Task: estimate the DFT-HSE06 result for the (010) surface of ZnGePAs (space group Cc) (15.7 Å film).
Answer: E_vac − E_CBM 4.35 eV

Q: What does PBEsol+D3 give for a (010) slab of MgHgS2 (space group Cm) (6.2 Å film)?
A: The E_vac − E_CBM is 4.10 eV.

Q: What does DFT-r2SCAN give for a (100) slab of Pb4SnS5 (space group I4/m) (18.6 Å film) (remark: doubtful: the cells may differ in a second way, such as a distortion that only some of them made, so their differences needn't come from the stated change)?
A: The E_vac − E_CBM is 3.47 eV.

Q: What does DFT (LDA) give for a (001) slab of Cu4ZrS4 (space group I-42m) (10.7 Å film)?
A: The E_vac − E_CBM is 4.77 eV.

Task: estimate the DFT-r2SCAN result for a (101) film of La3Ti2N6 (about 8 Å thick (on the ordered crystal's own axes), with V for the outermost Ti).
Answer: E_vac − E_CBM 3.16 eV

Q: What does DFT-PBEsol give for a 2D sheet of arsenic dioxide?
A: The E_vac − E_CBM is 5.17 eV.

Q: What does DFT-HSE06 give for a (001) slab of germanium(IV) oxide (space group C2/m) (10.5 Å film)?
A: The E_vac − E_CBM is 5.02 eV.

Q: What does DFT-PBEsol give for the (100) surface of InGaAl3P5 (space group Imm2) (3.9 Å film)?
A: The E_vac − E_CBM is 3.92 eV.

Q: What does MVS give for a (100) slab of Pb3Sn2Se2Te3 (space group C2/m) (12.8 Å film)?
A: The E_vac − E_CBM is 3.82 eV.

Q: What does DFT-PBEsol give for a slab cut parallel to the (110) plane of calcium metastannate (about 12 Å thick (on the ordered crystal's own axes), with Pb for the outermost Ca)?
A: The E_vac − E_CBM is 3.87 eV.

Q: What does DFT-HSE06 give for a (101) film of Ca3W2N6 (about 8 Å thick (on the ordered crystal's own axes), with P for the outermost N)?
A: The E_vac − E_CBM is 4.14 eV.

Task: estimate the DFT-PBEsol result for a (110) slab of YTaN2O (space group Pnma) (9.2 Å film).
Answer: E_vac − E_CBM 3.53 eV

Task: estimate the DFT-PBEsol result for a (010) slab of Y2Cu2O5 (space group C2/m) (7.8 Å film).
Answer: E_vac − E_CBM 4.38 eV

Q: What does HSE12s give for the (11-20) surface of RbKAg2Te2 (space group P-3m1) (9.5 Å film)?
A: The E_vac − E_CBM is 2.58 eV.

Task: estimate the mTASK result for the (11-20) surface of In2Al2NP3 (space group P3m1) (7.7 Å film).
Answer: E_vac − E_CBM 3.37 eV

Q: What does DFT-r2SCAN give for a (010) slab of Pb4S3Se (space group Pmmn) (9.0 Å film)?
A: The E_vac − E_CBM is 3.39 eV.

Task: estimate the HSE03 result for a (11-20) slab of PbRuTeO6 (space group P312) (10.5 Å film).
Answer: E_vac − E_CBM 5.33 eV

Q: What does PBEsol+D3(BJ) give for a 2D sheet of Sn3Ge2Se10 (space group C2/m) (2 layers)?
A: The E_vac − E_CBM is 5.43 eV.

Q: What does DFT-HSE06 give for a (11-20) slab of KAgF6 (space group R-3m) (7.7 Å film)?
A: The E_vac − E_CBM is 7.73 eV.

Q: What does optB88-vdW give for the (010) surface of BaAgSbSe3 (space group P21/m) (8.5 Å film)?
A: The E_vac − E_CBM is 3.30 eV.

Q: What does HSE06+D3 give for a 2D sheet of Pt2S3Se (space group P2/m) (1 layer)?
A: The E_vac − E_CBM is 4.28 eV.

Q: What does vdW-DF2 give for a 2D sheet of Pt3NiO8 (space group R-3m) (2 layers)?
A: The E_vac − E_CBM is 6.94 eV.

Task: estimate the TASK result for the (11-20) surface of NaLiBe2As2 (space group P-3m1) (7.6 Å film).
Answer: E_vac − E_CBM 2.23 eV

Q: What does DFT-r2SCAN give for a (010) slab of ScInAlN3 (space group C2/c) (9.3 Å film)?
A: The E_vac − E_CBM is 4.85 eV.

Task: estimate the DFT-PBEsol result for the (100) surface of GaAlN2 (space group Pca21) (5.4 Å film).
Answer: E_vac − E_CBM 3.50 eV

Task: estimate the DFT (LDA) result for a sheet of InGa3Se4 (space group P2/m) (2 layers).
Answer: E_vac − E_CBM 4.52 eV

Q: What does DFT-r2SCAN give for a (001) slab of yttrium nickelate (space group Pnma) (5.1 Å film)?
A: The E_vac − E_CBM is 5.60 eV.

Q: What does HISS+SOC give for a 2D sheet of YHBrI (space group P-3m1) (2 layers)?
A: The E_vac − E_CBM is 2.53 eV.

Task: estimate the DFT-HSE06 result for a (100) slab of HgZn2S2Te (space group Imm2) (6.0 Å film).
Answer: E_vac − E_CBM 3.58 eV

Task: estimate the DFT-r2SCAN result for the (100) surface of CsRbBi2S4 (space group C2) (15.7 Å film).
Answer: E_vac − E_CBM 2.58 eV

Q: What does DFT-r2SCAN give for the (100) surface of K2MgGeS4 (space group C2) (10.6 Å film)?
A: The E_vac − E_CBM is 3.08 eV.

Q: What does DFT-r2SCAN give for the (11-20) surface of TlAsF6 (space group R-3) (7.6 Å film)?
A: The E_vac − E_CBM is 3.56 eV.